orthorhombic Pca2_1 HfO2 with Y and Gd on 6.25% and 6.25% of the cation sites and compensating V_O on 3.12% of the O sites, zero stress, one Hf28Y2Gd2O62 SQS supercell, coherent switching, oxygen moving across the cation planes, Pbcm pathway; r2SCAN+rVV10 (remark: this method missed its lab check; real films switch at far lower fields); intrinsic switching field from the maximum slope of the energy path, forward: 22.2 MV/cm; intrinsic coercive field for backward switching, from the steepest slope of the energy path: 30.1 MV/cm
vitreous GeSe, reaction Ge-Se + H2O → Ge-OH + H-Se of one molecule with one Ge-Se bond, at one 2.43 Å bond picked for a low transition state, with the attacked Ge bonded to 2 Se and 2 Ge, and the leaving Se to 2 Ge at an angle of 94° to the bond, at the transition state; r2SCAN+rVV10 (remark: a learned potential made the glass; the highest of 2 saddles); imag. freq. (rest of host fixed): 281 1/cm; separation between the Ge under attack and the departing Se: 3.94 Å; Ge–O distance (attacked atom to the molecule's O): 1.87 Å; r(O_mol···H_transferred): 1.51 Å; internuclear distance r from the migrating H to the leaving-group Se: 1.56 Å
3C-silicon carbide (F-43m), nearest-neighbor B_C–H_i pair, 3C polytype, charge +1, spin 1/2, about C2v symmetry, nucleus: C with 4 Si at 1.87 to 1.89 Å, 3.12 Å from the atom with the most spin, mean of 4 alike; HSE (remark: probably depends on the cell's size); principal ¹³C hyperfine coupling constant of smallest magnitude: -0.78 MHz; ¹³C hyperfine tensor eigenvalue with the second-largest absolute value: -1.09 MHz; principal ¹³C hyperfine coupling constant of largest magnitude: 7.91 MHz; core-polarization contribution to the ¹³C isotropic hyperfine coupling constant: -3.22 MHz
ferroelectric lithium tantalate, Co_Ta defect; HSE (remark: less sure for a partly filled d or f shell; the host's gap is unsure; this method missed its lab check); (+3/-1) level relative to the valence band maximum: 1.40 eV; (+3/-1) level's depth below the conduction band minimum: 4.03 eV
gallium vacancy near the interface of SiO2 with the (1-100) surface of GaN, d = 4.3 Å from interface 2 into GaN, NN: 4 N; r²SCAN (remark: one site in one model; one charge is only metastable; the defect moves or rebonds away from this site; not converged with the cell's size; the same calculation in HSE06 missed its lab check); +4/+3 CTL relative to the GaN VBM: -0.57 eV
the reaction CHNH* → CNH* + H* on Ni2Al3(10-11); non-spin-polarized r2SCAN+rVV10//rev-vdW-DF2 in VASP (remark: the same calculation in rev-vdW-DF2 missed its lab check; these minima needn't be the lowest); forward energy barrier measured from the nearest reactant-side minimum along the reaction path: 2.137 eV; reverse Ea from the product-side minimum next to the TS: 0.807 eV
Mg- and Mo-codoped o-ZrO2 (Pca2₁), Mg at 3.12% and Mo at 3.12% of the cation sublattice, zero stress, one Zr30MgMoO64 SQS supercell, coherent switching, oxygen moving across the cation planes, Pbcm pathway; LDA (remark: not checked against measurements); polarisation switching barrier: 126.4 meV per formula unit; energy offset of the reversed-polarization state from the starting state, without dopant migration: -0.8 meV per formula unit; Ps along c (ΔP/2): 67.2 μC cm⁻²
Ag(111) (clean surface), ordered monolayer of the thiol C11H22S (R-SH → RS* + ½ H2, R = undec-10-enyl), molecular coverage 4.63 nm⁻², 1 per periodic cell; BEEF-vdW on rev-vdW-DF2 geometries (remark: not checked against measurements; without the metal adatoms that real thiolates bind); SAM formation energy per molecule vs the unfunctionalized surface and gas-phase precursor (negative if exothermic): -0.90 eV
reaction of adsorbed Hf(NH)I4 to give adsorbed Hf(HI)NI3 on a slab of HfN(100) terminated by Hf/N; harmonic transition-state theory on r2SCAN+rVV10//rev-vdW-DF2 (remark: the same calculation in rev-vdW-DF2 missed its lab check on barriers; the path's real top is probably higher; only an estimate, as no saddle converged); log10 kf(200 °C) in s⁻¹: -8.8; log10 kf(300 °C) in s⁻¹: -4.9; log10 kf(400 °C) in s⁻¹: -2.1; log10(k_−1/s⁻¹), reverse step, T = 300 °C: 12.8
reaction of Ru(OH)2F3 with H2O to form Ru(OH)3F2 and HF in the gas phase; PBE0-D3(BJ)//ωB97X-D3(BJ) (remark: the same calculation in ωB97M-V missed its lab check on transition metals' reaction enthalpies); ΔrH(298 K): -26.0 kJ/mol
a-InGaZnO4 model prepared by cooling at 3 K/ps, O atom (of a hydroxyl; neighbours Zn at 2.05 Å (which has 5 O), Zn at 2.08 Å (5 O), In at 2.34 Å (5 O); H at 0.973 Å; 0.97 Å from the defect) at interstitial H (charge +1; as a hydroxyl; nearest metals Zn at 2.5 Å, Zn at 2.6 Å, In at 2.7 Å, Zn at 2.9 Å and Zn at 3.0 Å), spectrum broadened by 1 eV, photon energies calibrated using the experimental ZnO peak; LAK with a full core hole on r2SCAN geometries (remark: not checked against measurements; a learned potential made the glass); O K-edge XAS peak cross-section (1st of 2 peaks): 1.50 Mb; peak absorption cross section at the oxygen K edge (2nd peak out of 2): 0.50 Mb
ordered Hf0.5Zr0.5O2 (Pc), S_O defect, O site, 2 Hf + 2 Zr neighbours at a mean 2.19 Å, net moment 1 μB at charge +5 and 0 μB at charge +4, metastable form at charge +5; HISS (remark: it has rearranged away from the named sites; one charge is never the lowest (negative U); an unsure charge correction; a lower structure may be missing; such values missed their lab check); spectral width of the emission at T = 0 K (e⁻ capture, initial q = +5): 0.58 eV
reaction AlH3(N(CH3)3)* → AlH2(N(CH3)3)* + H* on Rh(111) precovered with 6.0 Cl per nm², 1.01 nm² surface supercell; rev-vdW-DF2 (remark: this method missed its lab check on clean surfaces' barriers; an adsorbed state may be short-lived; it may split as it lands; the saddle has no imaginary mode on a rigid slab; the saddle is mainly another motion than the bond's breaking); energy barrier for the surface reaction from the adsorbed initial state: 0.04 eV
wurtzite aluminum nitride, nearest-neighbor S_N–Zr_Al pair, charge +1, spin 1/2, about Cs symmetry, nucleus: N with 4 Al at 1.96 to 1.98 Å and 1 Zr at 2.42 Å, 2.42 Å from the atom with the most spin; HSE; smallest-magnitude principal value of the ¹⁴N hyperfine tensor: 1.25 MHz; ¹⁴N HFC principal value Aii (second largest in magnitude): -2.23 MHz; principal ¹⁴N hyperfine coupling constant of largest magnitude: -2.28 MHz; part of the ¹⁴N hyperfine constant a_iso due to core-electron spin polarization: -0.54 MHz
silicon-I, nearest-neighbor In_Si–S_Si pair, charge 0, spin 1/2, about C3v symmetry, nucleus: Si with 4 Si at 2.35 to 2.36 Å, 5.86 Å from the atom with the most spin, mean of 3 alike; DD-PBE0 on HSE06 geometries (remark: probably depends on the cell's size); integrated spin magnetization in the atom's Voronoi volume: 0.004 electrons
shorted MIM capacitor with a wurtzite GaN(0001) layer and SrVO3(001) electrodes (VO2 termination), monodomain film of 8 cation layers, SrVO3 in the cubic perovskite structure strained to match it, abrupt interfaces; PBEsol with a finer k-mesh on r2SCAN+rVV10 geometries (remark: the same calculation in r2SCAN+rVV10 missed its lab check; an electrode reconstructed; sensitive to spin; a band edge is near the Fermi level in r2SCAN+rVV10, so carriers may spill into the film; includes any change in the interface's bonding); electron barrier change ΔΦn upon polarization switching (away from the electrode minus toward it): 1.46 eV
amorphous In-Ga-Zn-O (In:Ga:Zn = 1:4:1), O atom (bonded to 3 Ga at 1.85 to 1.97 Å), pristine, quenched model 7; LAK on r2SCAN geometries (remark: such values missed their lab check; a learned potential made the glass); ¹⁷O quadrupole coupling C_Q (eQV_zz/h): 6.03 MHz
cyclo[C(CCH2)CHCHCHCH] adsorbed on Ru/Si-terminated CsCl-type RuSi(110) precovered with 14.4 Si per nm², 0.97 nm² surface supercell; optB88-vdW//rev-vdW-DF2 (remark: the same calculation in rev-vdW-DF2 missed its lab check on clean surfaces); adsorption energy E_ads (negative = bound): -2.51 eV; change in E_ads with respect to the pristine surface (positive = less strongly bound): -0.16 eV
β-gallium oxide (C2/m), Zn_Ga defect, 4-fold O-coordinated Ga site, mean distance 1.84 Å, total magnetic moment 2 μB for q = +1 and 1 μB for q = 0, metastable configuration for q = 0; DD-r2SCAN + one-dimensional multiphonon theory with HSE06 coupling (remark: the host also self-traps holes; from an extrapolated curve; such values missed their lab check badly, and real capture can be far faster); direct multiphonon hole capture cross-section at room temperature, charge state 0: 3.6e-15 cm²
adsorbate-free Cu (100) facet, surface Cu atom (bonded to 8 Cu, and to Zr of the adsorbate; 0.3 Å below the adsorbate-free surface's top heavy atom) beside intact adsorbed ZrCl4, surface concentration Γ = 0.99 nm⁻²; RPBE ΔSCF on r2SCAN+rVV10 geometries (remark: its lab check passed, but had no case like this); EB(Cu 2p3/2) (EF = 0, calibrated to one experimental line): 933.25 eV; Cu 2p3/2 binding energy shift relative to the substrate peak: 0.44 eV
Ru_3 on hydroxylated monoclinic HfO2(-111), terminal OH density 2.3 nm⁻², bridging OH density 2.3 nm⁻², no reaction with the surface; r2SCAN+rVV10 (remark: this method missed its lab check; rests on an intact structure that is metastable against reacting with the surface); energy difference between heaped or upright and flat-lying structures (former minus latter): 0.35 eV
SiH2I2* → SiH2I* + I* step on Si-terminated CoSi2(111) at an acetylacetonate (acac) precoverage of 3.4 nm⁻², 1.49 nm² cell, acac: acetylacetonate; harmonic transition-state theory on r2SCAN+rVV10//rev-vdW-DF2 (remark: the same calculation in rev-vdW-DF2 missed its lab check on clean surfaces' barriers; the layer has a lower arrangement that the search missed; the surface itself rearranges; counts from the reactant's rearranged layer; the top may be too high, as its layer is in a higher form than the reactant's; the barrier may be too low, as DFT didn't follow the whole path; a lower path may have been missed); log10 of the reactive sticking coefficient at 300 °C, neglecting site blocking by the layer: -13.2
Ru (ruthenium) (P63/mmc), random substitution of ruthenium by fluorine, c = 3.1/100 per lattice site; GGA-PBEsol (remark: many defects may have changed form on relaxing); g(EF), electronic density of states per atom at the Fermi level: 0.82 states/(eV atom)
short-circuited Mo(110)/Hf0.5Zr0.5O2(001)/Mo(110) capacitor with a polar Pca2_1 film, 8 cation planes thick, ordered alloy, bcc Mo strained to fit the film, single domain, polarization counted from cubic fluorite, with Si in place of all the outermost cations at its top interface, polarized away from the top interface; r2SCAN+rVV10 (remark: not checked against measurements); out-of-plane electric field E_film (negative if opposed to the polarization P): -1.4 MV/cm
oxygen at the Σ5 [001](210) symmetrical tilt grain boundary in fcc aluminum, interstitial impurity, 5.61 impurity atoms per nm²; r2SCAN + Landauer transport (remark: this method missed its lab check on pure metals' clean boundaries; the solute changed the boundary's structure; may not be converged); additional specific resistance due to the solute: 0.306 fΩ m²; resistance–area product (RA): 0.743 fΩ m²; mean electron reflection probability: 51.2 %; Landauer conductance per unit area: 0.6891 ×10¹⁵ S/m²
amorphous In-Zn-O with In:Zn = 1:5, O atom (bonded to 4 Zn; 3.90 Å from the defect) at interstitial H (charge -1; as H on metal; nearest metals Zn at 1.6 Å, Zn at 1.9 Å, Zn at 2.1 Å, Zn at 3.0 Å and Zn at 3.1 Å); r²SCAN (remark: such values missed their lab check; a learned potential made the glass; usually not the lowest form at this charge); ¹⁷O quadrupole coupling C_Q (eQV_zz/h): 1.47 MHz; EFG tensor asymmetry: 0.25
all-amorphous HfO2-on-In3GaZn2O8 stack, O atom (bonded to 1 H at 0.96 Å and 3 Hf at 2.12 to 2.73 Å; bonded to the added H; 1.6 Å into the amorphous HfO2 from the interface) at interstitial H (charge +1; 0.7 Å into the amorphous HfO2 from the interface) in a stack; r2SCAN ΔSCF on HSE06 geometries (remark: atoms' shifts narrowly missed their lab check; one small model of the interface); O 1s XPS peak shift toward higher binding energy from the average position inside the amorphous HfO2 before the defect is introduced: 2.39 eV
amorphous In-Ga-O with In:Ga = 2:1, O atom (bonded to 2 In and 1 Ga; 3.77 Å from the defect) at an O vacancy (charge 0; the missing O was bonded to 2 In and 2 Ga; nearest metals Ga at 1.6 Å, Ga at 1.7 Å, In at 2.6 Å, In at 2.8 Å and Ga at 3.4 Å); r²SCAN (remark: not checked against measurements; a learned potential made the glass; includes a lasting rearrangement of the glass; with the core hole its sign may differ); initial-state oxygen 1s core-electron binding energy minus its mean value in the film without defects: 0.42 eV; initial-state oxygen 1s core-electron binding energy minus that of the same atom without the defect: 0.05 eV
wurtzite GaN (P63mc), Mn on Ga's site next to interstitial N, in its lowest form at each charge; r²SCAN (remark: not checked against measurements); relaxation volume in charge state +1 with the Fermi level at the valence band maximum: 10.6 Å3; V_rel (q = +1, EF = CBM): 16.3 Å3; strain derivative of the defect formation energy, dE_f/dε, for biaxial tension in the (001) plane, q = +1, EF at the VBM: -298 meV/%; strain derivative of the defect formation energy for uniaxial stress along [100] (tensile strain positive), charge state +1, EF at the VBM, minimum over defect orientations: -129 meV/%; strain coefficient of the formation energy (tension positive) for uniaxial loading along [100] with free lateral relaxation, most positive over orientations, charge +1, Fermi level at EV: -73 meV/%
alpha-germanium, nearest-neighbor In_Ge–In_Ge pair, spin-polarized, total moment 0 μB at charge state 0 and 1 μB at charge state -1; r²SCAN (remark: the pair isn't bound at some charges; such energies were too low in their lab check); classical (Franck-Condon) emission energy for radiative electron capture at charge 0: 0.21 eV; vertical excitation energy from the defect level to the CBM, initial charge state -1: 0.35 eV; vertical emission energy for radiative hole capture at charge state -1: 0.10 eV; vertical optical transition energy for hole ionization at q = 0: 0.24 eV
vitreous La2O3, reaction La-O + HBr → La-Br + H-O of one molecule with one La-O bond, site: 2.41 Å La–O bond (typical), attacked La CN 6 (O), leaving O with 4 La neighbours at 95°, 98° and 110° to the bond, end point of the reaction; r2SCAN+rVV10 (remark: a learned potential made the glass; other bonds change too; the molecule falls apart with no barrier; the attacked bond doesn't fully break); separation between the La under attack and the departing O: 2.67 Å; La–Br distance (attacked atom to the molecule's Br): 3.09 Å; r(Br_mol···H_transferred): 2.25 Å; internuclear distance r from the migrating H to the leaving-group O: 0.97 Å
Si0.5Ge0.5(001)-2×1 (clean), band of the antisymmetric C-H stretch of CH3 bonded to Si (2 modes per cell) at the reacting site after the step SiH3CH3(g) → SiH2CH3* + H* (at the two atoms of one dimer (bare Si and bare Si)), 2.5 nm² supercell; r2SCAN+rVV10 (remark: the product may have lower forms); lowest harmonic frequency in the band: 3102 1/cm; harmonic wavenumber of the highest mode in the band: 3109 1/cm